First-principles data

GGA-PBEsol gives FeTaO4 (iron(III) tantalate) [C2/m, #12] a calculated energy band gap of 0.2 eV.

HISS predicts that Li2Cu2TiS4 [I-42m, #121] has a calculated lowest direct band-gap energy E_dir of 3.268 eV and a harmonic average of the effective mass of holes over crystal directions of 0.812 mₑ.

r2SCAN+D3(BJ)-ATM predicts that Y3CuO [Cmcm, #63] (remark: doubtful: it includes the strain energy of another functional's geometry) has an enthalpy of formation of -1.4 eV per atom.

GGA-PBEsol gives neutral Ge_{Sn} (next to 1 Ge and 3 Sn) in Sn3Ge7Si2 [P3m1, #156] (36-atom cell, from the pure elements) an E_form of -0.3 eV.

HSE predicts that Ga4AlSb5 (100) [I-4m2, #119] (4.3 Å film) has an ionisation energy of 5.3 eV.

MS-PBEl predicts that Y2Ni3B6 (010) [Cmmm, #65] (12.9 Å film) (remark: doubtful: it includes the strain energy of another functional's geometry) has a surface energy σ of 2.9 J/m2.

BEEF-vdW gives Pd5Sn (110) [Cmme, #67] (6.8 Å film) a DOS within ~0.2 eV of EF of 0.925 states/eV per atom.

GGA-PBEsol predicts that the (110) surface of Ti3NbFe2 [P4/mmm] (10.4 Å film) has a vacuum work function of 4.3 eV.

N12 predicts that Hf4Pt4AlInSb2 [I-4, #82] has an enthalpy of formation of -0.9 eV per atom.

HSE predicts that BSi2As (110) [I-42d, #122] (7.2 Å film) has a calculated energy band gap of 0.0 eV.

r2SCAN+D3(BJ) predicts that Se_{Te} in CdI2-type hafnium ditelluride (1 in 18) has a DOS within ~0.4 eV of EF of 0.188 states/eV per atom.

GGA-PBEsol predicts that FeSi2 (iron disilicide) [P4/mmm, #123] has a DOS within ~0.4 eV of EF of 0.404 states/eV per atom.

HSE gives Ti6PtGe2 (10-10) [P-62m, #189] (6.2 Å film) a DOS within ~0.2 eV of EF of 0.828 states/eV per atom.

r2SCAN+D4 gives S_{Te} (site 1 of 2) in Cd5Se3Te2 [Cm, #8] (1 in 6) an energy of substitution of -0.7 eV.

r²SCAN gives HgZnSe2 [I-42d, #122] an average volume per atom of 26 Å³ per atom.

HSE gives Sr3PdP4 [Immm, #71] a calculated energy band gap of 0.0 eV.